{"compound": "LGSe", "system": "film with its surfaces parallel to the (11-20) planes, about 8 Å thick (on the ordered crystal's own axes), with Te for the outermost Se", "method": "hybrid DFT (HSE06)", "ionization potential [eV]": 6.27}
{"compound": "wolframite-type ScTaO4", "space_group": "P2/c", "system": "(001) surface, 7.6 Å film", "method": "DFT (LDA)", "ionization potential [eV]": 6.81}